{"compound": "orthorhombic SnMg14Sb", "space_group": "Amm2", "system": "neutral Sb antisite on the Mg site (site 5 of 7), 32-atom cell", "method": "PBEsol", "mean radial displacement of the defect's first coordination shell (positive outward) [Å]": 0.026, "maximum atomic displacement in the host lattice [Å]": 0.202}
{"compound": "InAl3O6", "space_group": "R3", "system": "Sn substituting for Al (site 1 of 3), 1 in 12", "method": "SCAN", "theoretical widest DOS gap near the Fermi level EF [eV]": 3.770, "theoretical gap between the highest occupied and lowest unoccupied levels [eV]": 0.000}
{"compound": "hexagonal MoWSe4", "space_group": "P-6m2", "system": "Fe substitutional on Mo, under -1.6% of biaxial strain in the (0001) plane, 1 in 4", "method": "PBE", "net spin magnetization integrated over the cell [μB]": 2, "largest single-site spin moment (m_max) [μB]": 2.082}
{"compound": "Ga2BAs3", "space_group": "Imm2", "system": "(100) surface, 5.7 Å film", "method": "revPBE+D3(BJ)", "ionization potential [eV]": 4.90}
{"compound": "Co3Ta", "system": "(0001) film, about 10 Å thick, with Al for the outermost Co", "method": "PBEsol", "mean NN distance [Å]": 2.466, "vertical distance between the top and bottom atoms [Å]": 9.154, "distance from a substituted site to the nearest host atom in the film [Å]": 2.644}
{"compound": "monoclinic selenium disulphide", "space_group": "C2", "method": "r2SCAN+rVV10", "compression modulus [GPa]": 18}
{"compound": "tetragonal AlGaP2(1 0 0) surface", "space_group": "P-4m2", "system": "5.8 Å film", "method": "PBE", "CBM depth below vacuum [eV]": 5.03}
{"compound": "tetragonal NbTiO4(1 0 0) surface", "space_group": "I-4m2", "system": "7.8 Å film", "method": "PBEsol", "vacuum work function [eV]": 3.84}
{"compound": "orthorhombic WTaN2", "space_group": "Pmm2", "system": "F substitutional on N (next to 4 Ta and 2 W), 6.25% F", "method": "PBEsol", "a-axis length [Å]": 2.878, "b-axis length [Å]": 2.896, "c lattice constant [Å]": 5.024, "change in average atomic volume [%]": 1.327}
{"compound": "orthorhombic SnHfGe2O8", "space_group": "C222", "system": "neutral vacant Ge site, 36-atom cell", "method": "PBE", "remark": "doubtful: the moment doesn't fit the electron count, so bands are partly filled on this k-mesh", "net spin magnetization integrated over the cell [μB]": 2.917, "largest single-site spin moment (m_max) [μB]": 0.576}
{"compound": "PdAuSn8", "space_group": "C222", "system": "(010) surface, 5.8 Å film", "method": "revPBE", "remark": "doubtful: it includes the strain energy of another functional's geometry", "surface energy σ [J m-2]": 0.30}
{"compound": "germanium-III", "system": "neutral Ge vacancy (site 1 of 2), 24-atom cell, from the pure elements", "method": "PET-OMat-S (machine-learned potential)", "ΔEf [eV]": 1.77}
{"compound": "NiSi", "system": "(100) film, about 8 Å thick", "method": "PBE", "a-axis length [Å]": 3.391, "b-axis length [Å]": 5.602, "mean NN distance [Å]": 2.284, "vertical distance between the top and bottom atoms [Å]": 6.739}
{"compound": "monoclinic SnTiSSe3", "space_group": "Pm", "system": "sheet, 1 layer", "method": "PBE", "vacuum work function [eV]": 5.68}
{"compound": "trigonal AlIn2As2Sb(11-20) surface", "space_group": "P3m1", "system": "4.3 Å film", "method": "HSE06", "CBM depth below vacuum [eV]": 3.37}
{"compound": "ZnO", "space_group": "P42/mnm", "system": "neutral Li interstitial, 32-atom cell, from the pure elements", "method": "PBE", "remark": "doubtful: it includes the strain energy of another functional's geometry", "ΔEf [eV]": -0.46}
{"compound": "rhombohedral ZnCdO2(11-20) surface", "space_group": "R3m", "system": "10.1 Å film", "method": "PBEsol", "surface energy σ [J m-2]": 0.72}
{"compound": "Ga5P4As", "space_group": "R3m", "method": "PBE", "remark": "without LO-TO splitting", "highest phonon wavenumber at q = 0 (without LO–TO splitting) [cm^-1]": 368}
{"compound": "monoclinic Bi3SbSeTe5", "space_group": "Cm", "system": "sheet, 1 layer", "method": "r2SCAN+D3(BJ)", "remark": "doubtful: it includes the strain energy of another functional's geometry", "ΔEf [eV atom⁻¹]": -0.19}
{"compound": "orthorhombic hafnium zirconate(0 1 0) surface", "space_group": "Pmmn", "system": "3.6 Å film", "method": "HSE06@PBE", "theoretical direct band gap [eV]": 5.598}
{"compound": "tetragonal NiRhAs(1 0 0) surface", "space_group": "P4/nmm", "system": "7.1 Å film", "method": "PBEsol", "vacuum work function [eV]": 4.89}
{"compound": "Hf4NbC3N2", "space_group": "Imm2", "system": "(010) surface, 6.8 Å film", "method": "PBEsol", "remark": "doubtful", "density of states N(E) averaged over approximately EF ± 0.2 eV [states/eV per atom]": 0.226}
{"compound": "ferruccite (sodium borofluoride)", "space_group": "Cmcm", "method": "HSE06@PBE", "theoretical widest DOS gap near the Fermi level EF [eV]": 10.32, "theoretical gap between the highest occupied and lowest unoccupied levels [eV]": 10.32}
{"compound": "zirconium(IV) oxide", "system": "(010) film, about 8 Å thick, with Sn for the outermost Zr", "method": "TPSS", "ionization potential [eV]": 5.86}
{"compound": "orthorhombic Ga3AlSb3As", "space_group": "Amm2", "method": "r²SCAN", "a-axis length [Å]": 4.268, "b-axis length [Å]": 8.537, "c lattice constant [Å]": 12.08, "crystallographic density Dx [g/cm^3]": 5.103, "mean NN distance [Å]": 2.573, "average distance from Al to its 4 nearest neighbors [Å]": 2.622}
{"compound": "zinc-blende BP", "space_group": "F-43m", "system": "(110) surface, 9.6 Å film", "method": "revPBE", "CBM depth below vacuum [eV]": 4.89}
{"compound": "rhombohedral BiSbTe3", "space_group": "R3m", "system": "sheet, 2 layers", "method": "vdW-DF", "remark": "doubtful", "CBM depth below vacuum [eV]": 4.29}
{"compound": "cubic elemental iron", "space_group": "Fm-3m", "method": "PW91", "remark": "doubtful", "density of states N(E) averaged over approximately EF ± 0.2 eV [states/eV per atom]": 1.613, "Fermi velocity averaged over the Fermi surface [10⁵ m/s]": 3.781}
{"compound": "trigonal Mo2WTaN4", "space_group": "P3m1", "system": "neutral Mo antisite on the W site, 32-atom cell", "method": "PBEsol", "mean radial displacement of the defect's first coordination shell (positive outward) [Å]": 0.008, "maximum atomic displacement in the host lattice [Å]": 0.015}
{"compound": "CuPt-ordered GaInSb2", "system": "Zn substitutional on Ga, under -1.5% of biaxial strain in the (0001) plane ({111} on the underlying cubic axes), 1 in 7", "method": "r²SCAN", "theoretical gap between the highest occupied and lowest unoccupied levels [eV]": 0.000}
{"compound": "hexagonal ZrBe5", "space_group": "P6/mmm", "method": "r²SCAN", "V/N [Å³ per atom]": 10.4}
{"compound": "rhombohedral magnesium monoxide", "space_group": "R-3m", "system": "neutral Li in an interstitial position, under -2.4% of biaxial strain in the (111) plane, 32-atom cell, Mg-rich", "method": "PBE", "ΔEf [eV]": 5.83}